Computed values

When GaMe3 adsorbed on Ge(100)-(2×1), with one H on each dimer atom (coverage 0.78 per nm², reacted: split into GaC2H6 (on Ge) and CH3 (on Ge), 1 Ga-C bond opened) is calculated with rev-vdW-DF2//r²SCAN+rVV10 (remark: not checked against measurements; other products may be lower), the reactive adsorption energy from the gas (negative if exothermic) is -0.49 eV.
We ran ωB97M-V//r²SCAN+rVV10 on HNEt2 adsorbed on α-quartz SiO2(0001) with 9.7 geminal silanols per nm² (coverage 0.70 per nm², reacted: C4H12N (with H from the surface, unbound)) (remark: the same calculation in r2SCAN+rVV10 missed its lab check; other products may be lower) and found that its reactive adsorption energy from the gas (negative if exothermic) is -0.83 eV.
We ran RPBE-D3//r²SCAN+rVV10 on CF3COOH adsorbed on bare α-Al2O3(0001) (coverage 0.73 per nm², reacted: split into C2O2F3 (on Al) and H (on O), 1 O-H bond opened) (remark: not checked against measurements; other products may be lower) and found that its reactive adsorption energy from the gas (negative if exothermic) is -2.19 eV.
When atomic F adsorbed on GaN(0001), with H on three in four of the top Ga atoms (coverage 0.95 per nm², reacted: on 1 Ga, H2 came loose from the slab, and in the surface 2 Ga-H bonds opened and 1 H-H bond formed) is calculated with rev-vdW-DF2//r²SCAN+rVV10 (remark: not checked against measurements; the slab has an unscreened polarization field; other products may be lower), the reactive adsorption energy from the gas (negative if exothermic) is -3.60 eV.
When bare m-HfO2(-111) with adsorbed MoCl5 (coverage 0.76 per nm², reacted: split into MoCl4 (on Hf and O) and Cl (on Hf), 1 Mo-Cl bond opened) is calculated with r²SCAN+rVV10 (remark: not checked against measurements; other products may be lower), the reactive adsorption energy from the gas (negative if exothermic) is -4.79 eV.
We ran r²SCAN+rVV10 on EtNH2 adsorbed on hydroxylated anatase TiO2(001), with 4.7 terminal OH per nm² (coverage 0.78 per nm², reacted: C2H8N (with H from the surface, unbound)) (remark: not checked against measurements; the real surface's reconstruction is left out; other products may be lower) and found that its reactive adsorption energy from the gas (negative if exothermic) is -1.29 eV.
We ran ωB97M-V//r²SCAN+rVV10 on Cl2 adsorbed on H-terminated Si(111), with one H on each top Si atom (coverage 0.87 per nm², reacted: split into 2 × Cl (on Si), 1 Cl-Cl bond opened) (remark: not checked against measurements; other products may be lower) and found that its reactive adsorption energy from the gas (negative if exothermic) is -2.65 eV.
When HfCp(NMe2)3 adsorbed on bare rutile SnO2(110) (coverage 0.78 per nm², reacted: split into HfC9H17N2 (on O) and C2H6N (on Sn), 1 Hf-N bond opened) is calculated with rev-vdW-DF2//r²SCAN+rVV10 (remark: not checked against measurements; depends on the slab's thickness; other products may be lower), the reactive adsorption energy from the gas (negative if exothermic) is -2.67 eV.
When SiH2(NEt2)2 adsorbed on bare Mo(110) (coverage 0.65 per nm², reacted: split into SiC8H21N2 (on Mo) and H (on Mo), 1 C-H bond opened) is calculated with r²SCAN+rVV10 (remark: this method missed its lab check; other products may be lower), the reactive adsorption energy from the gas (negative if exothermic) is -4.10 eV.
We ran rev-vdW-DF2 on BCl3 adsorbed on Ru(0001), with a quarter layer of O in hcp hollows (2×2) (coverage 0.99 per nm², reacted: split into BCl2 (on O and Ru) and Cl (on Ru), 1 B-Cl bond opened) (remark: not checked against measurements; other products may be lower) and found that its reactive adsorption energy from the gas (negative if exothermic) is -2.58 eV.
We ran r²SCAN+rVV10 on the Co(CO)3(NO) adsorption complex on clean Ir(111) (coverage 0.98 per nm², reacted: split into CoC2NO3 (on Ir) and CO (on Ir), 1 Co-C bond opened) (remark: this method missed its lab check; other products may be lower) and found that its reactive adsorption energy from the gas (negative if exothermic) is -3.99 eV.
We ran r²SCAN+rVV10 on MoCl5 adsorbed on W(110), with half a layer of O in threefold hollows (2×1) (coverage 0.88 per nm², reacted: split into MoCl4 (on O and W) and Cl (on W), 1 Mo-Cl bond opened) (remark: not checked against measurements; other products may be lower) and found that its reactive adsorption energy from the gas (negative if exothermic) is -3.97 eV.
When the WCl5 adsorption complex on clean Rh(111) (coverage 1.01 per nm², reacted: split into WCl4 (on Rh) and Cl (on Rh), 1 W-Cl bond opened) is calculated with rev-vdW-DF2 (remark: the same calculation in r2SCAN+rVV10 missed its lab check; the clean slab may have lower forms; other products may be lower), the reactive adsorption energy from the gas (negative if exothermic) is -4.45 eV.
When XeF2/c-TaN(100), clean surface, distorted (coverage 0.65 per nm², reacted: split into Xe (on Ta) and 2 × F (on Ta), 2 Xe-F bonds opened) is calculated with vdW-DF2 (remark: the same calculation in r2SCAN+rVV10 missed its lab check; the clean slab has a lower form in this method; the thin slab distorts; the surface is metastable, as it has a lower form), the reactive adsorption energy from the gas (negative if exothermic) is -8.48 eV.
When H2S adsorbed on bare Si0.5Ge0.5(100), with buckled dimers (p(2×2)) (coverage 0.82 per nm², reacted: split into SH (on Si) and H (on Ge), 1 S-H bond opened) is calculated with rev-vdW-DF2//r²SCAN+rVV10 (remark: the same calculation in r2SCAN+rVV10 missed its lab check; one random arrangement of the alloy; other products may be lower), the reactive adsorption energy from the gas (negative if exothermic) is -1.82 eV.
When acetylacetone (enol) adsorbed on bare bixbyite In2O3(111) (coverage 0.56 per nm², reacted: split into C5H7O2 (on In) and H (on O), 1 O-H bond opened) is calculated with RPBE-D3//r²SCAN+rVV10 (remark: other products may be lower), the reactive adsorption energy from the gas (negative if exothermic) is -1.86 eV.
When H2O2 adsorbed on bare CoSi2(111), ending in a Si-Co-Si trilayer (coverage 0.91 per nm², reacted: split into OH (on Si) and OH (on Co and Si), 1 O-O bond opened) is calculated with RPBE (remark: not checked against measurements; other products may be lower), the reactive adsorption energy from the gas (negative if exothermic) is -4.55 eV.
When ZnMe2 adsorbed on bare β-Ga2O3(010) (coverage 0.73 per nm², reacted: split into ZnCH3 (on O) and CH3 (on Ga), 1 Zn-C bond opened) is calculated with RPBE-D3//r²SCAN+rVV10 (remark: not checked against measurements; the surface is metastable, as it has a lower form; other products may be lower), the reactive adsorption energy from the gas (negative if exothermic) is -2.49 eV.
When HCl on hydroxylated monoclinic ZrO2(-111) with 4.5 bridging OH per nm² (coverage 0.75 per nm², reacted: split into Cl (on Zr) and H (on O), 1 Cl-H bond opened) is calculated with rev-vdW-DF2//r²SCAN+rVV10 (remark: not checked against measurements), the reactive adsorption energy from the gas (negative if exothermic) is -1.64 eV.
When clean AlN(10-10) with adsorbed HF (coverage 1.08 per nm², reacted: split into F (on Al) and H (on N), 1 F-H bond opened) is calculated with RPBE-D3//r²SCAN+rVV10 (remark: not checked against measurements), the reactive adsorption energy from the gas (negative if exothermic) is -3.33 eV.
We ran vdW-DF2 on CF on NH-terminated TiN(111), with 1 ML NH in the next-layer N sites (coverage 1.08 per nm², reacted: split into CHN (with NH from the surface, unbound) and F (on Ti), 1 C-F bond opened) (remark: not checked against measurements; an idealized termination; other products may be lower) and found that its reactive adsorption energy from the gas (negative if exothermic) is -4.39 eV.
We ran r²SCAN+rVV10 on the SO2Cl2 adsorption complex on clean Cu(111) (coverage 1.14 per nm², reacted: split into SO2 (on Cu) and 2 × Cl (on Cu), 2 S-Cl bonds opened) (remark: this method missed its lab check) and found that its reactive adsorption energy from the gas (negative if exothermic) is -4.43 eV.
When HfCl4 adsorbed on bare bixbyite Y2O3(111) (coverage 0.52 per nm², reacted: split into HfCl3 (on O and Y) and Cl (on Y), 1 Hf-Cl bond opened) is calculated with RPBE-D3//r²SCAN+rVV10 (remark: not checked against measurements; other products may be lower), the reactive adsorption energy from the gas (negative if exothermic) is -4.44 eV.